Computed values

compound & case & functional & remark & isotropic ¹⁷O hyperfine coupling [MHz] & principal ¹⁷O hyperfine value (smallest in size) [MHz] & principal ¹⁷O hyperfine value (middle in size) [MHz] & principal ¹⁷O hyperfine value (largest in size) [MHz] \\
\hline
amorphous Ga-Zn oxide (Ga:Zn = 2:1) & O atom (neighbours Ga at 1.90 Å (which has 3 O), Zn at 1.99 Å (4 O), Ga at 2.14 Å (5 O), Zn at 2.15 Å (4 O); 5.56 Å from the defect) at an O vacancy holding one H (charge 0; as H on metal; the missing O was bonded to 2 Ga and 1 Zn; nearest metals Ga at 1.8 Å, Ga at 1.8 Å, Zn at 2.2 Å, Ga at 3.0 Å and Zn at 3.1 Å) & r2SCAN meta-GGA & not checked against measurements; a learned potential made the glass; this form is never the stable one in HSE06 & -46.9 & -36.7 & -36.9 & -67.0 \\